Calculated properties

formula & space group & functional & remark & net magnetization [μB/atom] & measured \\
\hline
BaBi2O6 & P-31m & r2SCAN & - & 0.00 & - \\
Sc₁₅HfIrSi₁₅O₅₆ & C2, No. 5 & r2SCAN & - & 0.00 & - \\
AcNbO4 & Pnma & HSE06 & - & 0.00 & - \\
TaCo₈ & P3̄1m, No. 162 & r2SCAN & - & 1.45 & - \\
Na₃SbO & P1, No. 1 & r2SCAN & - & 0.00 & - \\
Ta28AgTe4Se4 & P-42m & r2SCAN+rVV10 & - & 0.00 & - \\
Mn2Si & P63/mmc & r2SCAN & - & 2.01 & - \\
Al₃VO₆ & Pna2₁, No. 33 & r2SCAN+U & - & 0.00 & - \\
MnSi₂(P₂O₇)₃ & P2₁/c, No. 14 & r2SCAN+U & the magnetic order is undecided & 0.10 & - \\
SrSiAs₂ & I4̄2d, No. 122 & HSE06+D3 & - & 0.00 & - \\
Tl₄Zr₂Si₃O₁₂ & R3̄c, No. 167 & r2SCAN & - & 0.00 & - \\
Sc5Hf6N12 & P-3m1 & r2SCAN & - & 0.00 & - \\
PtCu & Fd3̄m, No. 227 & r2SCAN & - & 0.00 & - \\
Sr2InTaO6 & P21/c & r2SCAN & - & 0.00 & - \\
CuGe₇V₈O₃₂ & Cm, No. 8 & HSE06 & the magnetic order is undecided & 0.02 & - \\
Mg₂BN₂Cl & P6̄m2, No. 187 & r2SCAN+rVV10 & - & 0.00 & - \\
GdAl2 & Fd-3m & r2SCAN & - & 2.52 & saturation moment per atom 2.33 μB (C15) \\
Ti(PO3NH3)(PO4) & P3 & r2SCAN+D4 & - & 0.00 & - \\
Al5P3Te3 & P63 & r2SCAN & - & 0.00 & - \\
MoAlSi & Fdd2 & r2SCAN & - & 0.00 & - \\
CoTi₂Se₄ & C2/m, No. 12 & r2SCAN & - & 0.00 & - \\
KSr15Ir8Ta8O48 & R3 & r2SCAN & the magnetic order is undecided & 0.01 & - \\
Pd₅Se₄ & P4₂/m, No. 84 & r2SCAN & - & 0.00 & - \\
Y₂NiZn & Amm2, No. 38 & MS2 & - & 0.00 & - \\